According to PBE, fct PtCo (AFM, alternating (001) planes) (remark: doubtful: it includes the strain energy of another functional's geometry) has an energy relative to the ferromagnetically initialized state of 35.60 meV per Co atom.
At the RPBE+D3 level, GaInSeTe (space group Cm, monoclinic) (remark: doubtful: the gap is so narrow that the bands may be inverted) shows an electron effective mass of 0.07 m_e.
In experiments on SnS2 (P-3m1), the formation enthalpy is -153.6 kJ/mol (298 K). According to r²SCAN+D3(BJ), SnS2 (tin disulfide) (space group Pa-3, cubic) (remark: doubtful: it includes the strain energy of another functional's geometry) has a ΔHf of -0.4 eV/atom.
At the PBEsol level, SiGeO4 (space group P1) (P1 order with 62% unlike pairs) shows a cell volume per atom of 16 Å^3/atom.
At the MACE-MPA-0 (machine-learned potential) level, a sheet of ReSSe shows an average in-plane Young's modulus of the sheet of 33.81 N/m.
At the SevenNet-l3i5 (machine-learned potential) level, VLi2Se2 (space group P-4m2, tetragonal) shows a min. optical phonon freq. at Γ (imag. as negative) of 89.71 cm⁻¹.
According to LDA, NiCrO4 (nickel chromate) (space group Cmcm, orthorhombic) has a net spin moment of 0.3 μB per atom.
When unstrained TiN (Fm-3m) is measured, the bulk modulus is 270 GPa (polycrystal, 298 K). At the PET-OMat-S (machine-learned potential) level, TiN (titanium nitride) (at the lattice parameters of ScN) shows a bulk elastic modulus of 132 GPa.
At the LDA level, Sn3Sb4 (space group P63/m) (remark: without LO-TO splitting) shows a top zone-centre optical mode of 175 cm⁻¹.
According to PBEsol, FeTiSr2O6 (space group Fm-3m, cubic) (remark: doubtful) has a cell volume per atom of 11 Å^3/atom.
At the HSEsol level, LiICl2 (space group R-3m, rhombohedral) shows a theoretical minimum direct band gap of 3.170 eV.
According to PBEsol, TlCa2Li (space group Fm-3m, cubic) has a theoretical energy band gap of 0.0 eV.